| formula | space group | system | theory | result |
|---|---|---|---|---|
| NbMoN | No. 129 | (100) face, 12.3 Å slab | HSE | electronic density of states near the Fermi level (within about 0.2 eV) 0.382 states/eV per atom |
| sanmartinite (ZnWO4) | - | - | WC | theoretical largest spacing between adjacent energy levels near the Fermi level 2.946 eV; theoretical gap between the highest occupied and lowest unoccupied levels 2.946 eV |